interstitial S impurity in the subsurface of Ir(211) (stepped), 1.4 S atoms/nm², most stable site 2.15 to 4.3 Å deep by rev-vdW-DF2 (remark: metastable, as a structure with a displaced host atom lies over 1 eV lower) => largest shift in a host atom's position 0.44 angstrom, host strain energy E_strain 3.10 eV
unsupported (101) nanosheet comprising 8 cationic layers of orthorhombic Pca21-HfO2, polar axis c, with 1 H2O taken up on each face and 1 × (H⁺ taken off on the positive face and H⁺ added on the negative face) per 36 Å² cell by one-shot HSE06 on r2SCAN+rVV10 orbitals and geometries (remark: not checked against measurements; the bare film is only metastable) => energy change per cell on H2O uptake, relative to the bare film (negative if favourable) -4.767 eV
4H-SiC (space group P63mc), Al on C's site, 4H polytype, charge -1, on the C site with 4 Si at 1.89 Å by r²SCAN (remark: such values missed their lab check; metastable, as the same atoms form a lower defect; the frozen core may make Si's shifts 10 to 20% too large) => initial-state Si 2p core-level binding energy shift relative to the pristine crystal, averaged over 3 atoms at 2.2 Å from the defect center (lower value of 2 inequivalent site types at that distance) -1.49 eV, initial-state chemical shift of the silicon 2p binding energy, referenced to the perfect lattice, for the atom with the higher value of 2 distinct kinds lying 2.2 Å from the centre of the defect -1.38 eV, initial-state Si 2p core-level binding energy shift relative to the pristine crystal for an atom 3.1 Å from the defect center -0.19 eV, Si 2p binding-energy shift from the defect-free crystal in the initial-state approximation (average of 2 atoms 4.8 Å from the defect center) -0.43 eV
diffusion of the Si vacancy along the coincidence interface of tetragonal MoSi2(110) with N-terminated WC-type TaN(0001), matched at 4:9 surface cells, rotated by 0.1°, TaN strained by 2.8% and 2.5% by RPBE (remark: the same calculation in r2SCAN missed its lab check; an idealized interface) => defect segregation energy with respect to bulk MoSi2 (negative = bound) -1.18 eV
one Pd adatom at the A step of Au(111), the step with a square microfacet by r2SCAN+rVV10 => dNN(Au) at the step foot 2.65 angstrom, net Bader charge at the bottom of the step 0.06 e, magnitude of the Hirshfeld-partitioned spin moment at the step foot 0.00 μ_B
BN (space group F-43m), C on B's site next to S on N's site, charge +1, spin 1/2, about C3v symmetry, nucleus: B with 3 N at 1.53 to 1.54 Å and 1 S at 1.77 Å, 3.08 Å from the atom with the most spin, mean of 3 alike by HSE06 => boron-11 quadrupole coupling constant (QCC) 0.65 MHz, ηQ 0.23, integrated spin magnetization in the atom's Voronoi volume 0.006 electrons, spin-up minus spin-down s occupation in the atom's PAW sphere -0.001 electrons, p-projected spin magnetization within the atom's PAW sphere -0.005 electrons
bare Mo(110) surface, C atom (bonded to 3 H and C; one of 4 alike) of intact adsorbed Zr(NEtMe)4, coverage 0.65 per nm² by r2SCAN+rVV10 => d(C–H) 1.09 angstrom, C–C bond length 1.53 angstrom, z − z(top heavy atom of the adsorbate-free surface) 4.3 angstrom
reaction [Cu(H2O)6]²⁺ + C6H8N3O2⁻ ⇌ [Cu(C6H8N3O2)(H2O)4]⁺ + 2 H2O in aqueous solution, ligand, in any protonation state: L-histidinate by r2SCAN-D4/SMD//B3LYP-D4 with no outer waters (remark: the same calculation in ωB97M-V/SMD missed its lab check; the method's mean absolute error on like measurements is 10.1 log units) => common logarithm of the equilibrium binding constant at 25 °C 23.2